DFT-PBE predicts that CMnNi$_3$ [Pm$\bar{3}$m, #221] has a max. atomic moment of 4.00 Bohr magnetons, a saturation magnetization of 1.15 T, an abs(P(E$_F$)) of 75 % and an energy of the lowest non-ferromagnetic order relative to the ferromagnetic state of 32 meV per magnetic atom.
r2SCAN linear response gives alpha-MnAs [P63/mmc] (transition: Curie) a MFA Curie temperature from linear-response J$_{ij}$ of 783 K, a Curie-Weiss temperature from linear response of 783 K, a magnon band width W$_{mag}$ (linear-response method) of 151 meV and a linear-response spin-wave stiffness constant of 582 meV Å². When it is measured, the Curie-Weiss temperature is 285 K (NiAs type, from linear region above about 400 K, magnetic susceptibility).
r2SCAN+rVV10 predicts that CaCl2-type Br$_2$Ca has a formation energy per atom of -2.3 eV per atom. As measured, it has a formation enthalpy of -682.8 kJ/mol.
DFT-HSE06 gives defect chalcopyrite Ga$_2$HgS$_4$ a calculated energy gap of 2.7 eV. Experiment gives it a band gap of 2.84 eV (defect chalcopyrite, 298 K).
DFT-r2SCAN gives filled skutterudite Fe$_4$P$_{12}$Sm (remark: 4f moments left out) a magnetization M of 0.0 Bohr magnetons per atom.
DFT-HSE06 gives AgF$_4$Lu [P4/nbm, #125] a calculated energy gap of 4.6 eV.
r2SCAN+U fit to orders predicts that MnNi$_5$O$_6$ [P$\bar{3}$m1, #164] has a magnon band width W$_{mag}$ (fit to spin configurations) of 124 meV, a Curie-Weiss temperature from energy mapping of -426 K, a magnon velocity from energy mapping of 29.8 km s⁻¹ and a mean-field Néel temperature T_N from energy mapping of 438 K.
DFT-r2SCAN gives Au$_7$Cd [P$\bar{6}$m2, #187] a bulk modulus of 142 GPa.
r2SCAN+U+rVV10 gives Br$_6$TcV [P$\bar{3}$1m, #162] a mean atomic volume of 29 Å^3/atom.
DFT-HSE06 predicts that As$_3$Ca$_3$Ga [Pnma, #62] has a calculated minimum direct band gap of 1.01 eV.
DFT-HSE06 predicts that Na2CO3 [P-62m] has a formation energy per atom of -1.8 eV per atom. Measurements on Na2CO3 (C2/m) find a formation enthalpy of -1131 kJ/mol (298 K).
DFT-r2SCAN predicts that Ba$_2$Ge$_2$Ti [Ibam, #72] has a mean atomic volume of 32 Å^3/atom.